Computed values

When an O atom (neighbours Zn at 1.96 Å (which has 5 O), Zn at 2.01 Å (4 O), In at 2.11 Å (5 O), Ga at 2.18 Å (5 O); 3.49 Å from the defect) at an O vacancy holding one H (charge 0; as H on metal; the missing O was bonded to 2 In, 1 Ga and 1 Zn; nearest metals Ga at 2.1 Å, In at 2.2 Å, Zn at 2.3 Å, In at 2.3 Å and Zn at 3.3 Å) in InGaZnO₄ with an amorphous structure is calculated with HSE06 on r²SCAN geometries (remark: a learned potential made the glass; the structure isn't a minimum in HSE06; it may ionize in a larger cell; this form is never the stable one in HSE06), the s-channel spin population in the atom's projector augmented-wave sphere is 0.009 electrons and the p spin population ρp inside the atom's PAW sphere is 0.061 electrons.